DFT results

| crystal | symmetry | functional | temperature coefficient of the phonon-limited resistivity at 300 K [% per K] |
|---|---|---|---|
| LaAl | Cmcm | PBEsol | 0.35 |
| Y$_3$MgRu$_2$ | P4/mmm | PBEsol | 0.35 |
| Th$_2$NiC$_2$ | I4/mmm | PBEsol | 0.44 |
| B20 RhGe | P213 | PBEsol | 0.36 |